Calculated properties

double perovskite Ba2MnWO6 in Fm-3m | Boltzmann equation in r²SCAN+U | off-diagonal share of the phonon thermal conductivity at room temperature in an r2SCAN+U BTE calculation 7.87 % | average phonon linewidth-to-frequency ratio at room temperature from the Boltzmann transport equation with r2SCAN+U 2.23 %
double perovskite MoNiBa₂O₆ | Boltzmann equation in r²SCAN+U | off-diagonal share of the phonon thermal conductivity at room temperature in an r2SCAN+U BTE calculation 4.71 % | average phonon linewidth-to-frequency ratio at room temperature from the Boltzmann transport equation with r2SCAN+U 1.49 %
calcite-type vanadium borate | Boltzmann equation in r²SCAN+U | off-diagonal share of the phonon thermal conductivity at room temperature in an r2SCAN+U BTE calculation 0.90 % | average phonon linewidth-to-frequency ratio at room temperature from the Boltzmann transport equation with r2SCAN+U 0.57 %
Cu₂CaO₄ in No. 88 | Boltzmann equation in r²SCAN+U | off-diagonal share of the phonon thermal conductivity at room temperature in an r2SCAN+U BTE calculation 1.98 % | κL,max/κL,min at room temperature from the r²SCAN+U phonon BTE 1.33 | minimum over directions of the lattice thermal conductivity κl at room temperature from Boltzmann transport using r2SCAN with a Hubbard U correction 15.11 W/(m K) | r2SCAN+U average phonon linewidth-to-frequency ratio at room temperature 1.0 % | r2SCAN+U direction-averaged lattice thermal conductivity κL at room temperature 16.75 W/(m K)
CoMn2O4 in I41/amd | Boltzmann equation in r²SCAN+U | off-diagonal share of the phonon thermal conductivity at room temperature in an r2SCAN+U BTE calculation 2.48 % | r2SCAN+U average phonon linewidth-to-frequency ratio at room temperature 1.3 %
Bi2NiO6 in P42/mnm | Boltzmann equation in r²SCAN+U | off-diagonal share of the phonon thermal conductivity at room temperature in an r2SCAN+U BTE calculation 2.55 % | r2SCAN+U average phonon linewidth-to-frequency ratio at room temperature 1.3 %
Ni₃K₂Ge₅O₁₄ in No. 2 | Boltzmann equation in r²SCAN+U | off-diagonal share of the phonon thermal conductivity at room temperature in an r2SCAN+U BTE calculation 27.63 % | r2SCAN+U average phonon linewidth-to-frequency ratio at room temperature 4.6 %
MnMgO₃ ilmenite | Boltzmann equation in r²SCAN+U | off-diagonal share of the phonon thermal conductivity at room temperature in an r2SCAN+U BTE calculation 1.37 % | average phonon linewidth-to-frequency ratio at room temperature from the Boltzmann transport equation with r2SCAN+U 0.78 %